Task: estimate the r²SCAN result for the (100) facet of Ti3Zr2C2N3 [C2/m, no. 12] (film thickness 13.5 Å).
Answer: density of states within about 0.2 eV of the Fermi energy 0.359 states/eV per atom

Task: estimate the r2SCAN+SOC result for TiPd2 [I4/mmm].
Answer: density of states within about 0.2 eV of the Fermi energy 0.628 states/eV per atom and Fermi velocity averaged over the Fermi surface 3.428 10⁵ m/s

Task: estimate the HSE06 result for the (10-10) surface of Hf6Sb2As [P-62m] (19.4 Å film) (remark: doubtful: the cells may differ in a second way, such as a distortion that only some of them made, so their differences needn't come from the stated change).
Answer: density of states within about 0.2 eV of the Fermi energy 0.456 states/eV per atom

Q: What does GGA-PBEsol give for the (010) facet of Au7Ag5 [C2/m, no. 12] (film thickness 4.3 Å)?
A: The density of states within about 0.2 eV of the Fermi energy is 0.288 states/eV per atom.

Task: estimate the HSE06 result for the (010) facet of Fe4Co4PtNi [Amm2, no. 38] (film thickness 7.2 Å).
Answer: density of states within about 0.2 eV of the Fermi energy 0.226 states/eV per atom, spin polarization P close to the Fermi level -9.28 % and maximum site-projected spin moment 3.421 Bohr magnetons

Q: What does HSE06 give for the (10-10) facet of Mg3TiRh4 [R-3m, no. 166] (film thickness 6.3 Å)?
A: The density of states within about 0.2 eV of the Fermi energy is 0.372 states/eV per atom.

Task: estimate the r²SCAN result for the (100) facet of YCo2Si2 [I4/mmm, no. 139] (film thickness 3.8 Å).
Answer: density of states within about 0.2 eV of the Fermi energy 0.867 states/eV per atom

Q: What does r²SCAN give for the (101) facet of NiAuIn4 [P4/mmm, no. 123] (film thickness 7.3 Å)?
A: The density of states within about 0.2 eV of the Fermi energy is 0.493 states/eV per atom.

Q: What does WC give for the (0001) facet of Pd [R-3m, no. 166] (film thickness 13.6 Å)?
A: The density of states within about 0.2 eV of the Fermi energy is 2.308 states/eV per atom.

Q: What does optPBE-vdW give for the (100) facet of CeCoGe3 [I4mm, no. 107] (film thickness 8.5 Å)?
A: The density of states within about 0.2 eV of the Fermi energy is 1.489 states/eV per atom, the spin polarization P close to the Fermi level is 20.71 % and the maximum site-projected spin moment is 0.688 Bohr magnetons.

Task: estimate the r²SCAN result for the (110) facet of AuCu2Zn [Pmm2, no. 25] (film thickness 4.3 Å) (remark: doubtful).
Answer: density of states within about 0.2 eV of the Fermi energy 0.323 states/eV per atom

Q: What does HISS give for the (11-20) surface of Zr2S [P-3m1] (3.5 Å film)?
A: The density of states within about 0.2 eV of the Fermi energy is 0.976 states/eV per atom.

Q: What does r²SCAN give for the (010) facet of RuCoNi [Pmm2, no. 25] (film thickness 12.5 Å)?
A: The density of states within about 0.2 eV of the Fermi energy is 1.124 states/eV per atom, the spin polarization P close to the Fermi level is -28.63 % and the maximum site-projected spin moment is 2.008 Bohr magnetons.

Q: What does GGA-PBEsol give for the (010) facet of IrCoNiAl3 [Amm2, no. 38] (film thickness 8.2 Å) (remark: doubtful)?
A: The density of states within about 0.2 eV of the Fermi energy is 0.465 states/eV per atom.

Q: What does GGA-PBEsol give for IrCo7 [R-3m, no. 166]?
A: The density of states within about 0.2 eV of the Fermi energy is 1.266 states/eV per atom, the spin polarization P close to the Fermi level is -47.00 %, the modulus of rigidity (Hill average) is 123.2 GPa, the VRH Young's modulus is 316.2 GPa, the second-order elastic constant C11 is 452.7 GPa and the second-order elastic constant C12 is 165.4 GPa.

Task: estimate the r²SCAN result for the (10-10) surface of La2Fe3 [P-3m1] (3.5 Å film).
Answer: density of states within about 0.2 eV of the Fermi energy 0.511 states/eV per atom, spin polarization P close to the Fermi level -12.36 % and maximum site-projected spin moment 2.424 Bohr magnetons

Q: What does GGA-PBEsol give for the (110) surface of Pt2Au [I4/mmm] (5.9 Å film)?
A: The density of states within about 0.2 eV of the Fermi energy is 1.352 states/eV per atom.

Task: estimate the r2SCAN+rVV10 result for the (110) facet of TiMnIrZn [F-43m, no. 216] (film thickness 4.2 Å) (remark: doubtful).
Answer: density of states within about 0.2 eV of the Fermi energy 0.724 states/eV per atom, spin polarization P close to the Fermi level -39.86 % and maximum site-projected spin moment 3.926 Bohr magnetons

Task: estimate the HSE06 result for the (100) surface of ZrAu2Al2 [P4/nmm] (8.1 Å film).
Answer: density of states within about 0.2 eV of the Fermi energy 0.426 states/eV per atom

Q: What does GGA-PBEsol give for the (001) facet of Zr2IrP [P2_1/m, no. 11] (film thickness 14.1 Å)?
A: The density of states within about 0.2 eV of the Fermi energy is 0.735 states/eV per atom.

Task: estimate the BLYP result for ZrPo [P63/mmc].
Answer: density of states within about 0.2 eV of the Fermi energy 0.403 states/eV per atom

Q: What does r2SCAN+SOC give for YZrZn2 [P4/mmm]?
A: The density of states within about 0.2 eV of the Fermi energy is 0.737 states/eV per atom and the Fermi velocity averaged over the Fermi surface is 2.589 10⁵ m/s.

Q: What does GAM give for orthorhombic PtSi?
A: The density of states within about 0.2 eV of the Fermi energy is 0.233 states/eV per atom.

Q: What does r2SCAN+SOC give for HfTa2Ge2 [P4/mbm, no. 127]?
A: The density of states within about 0.2 eV of the Fermi energy is 0.222 states/eV per atom.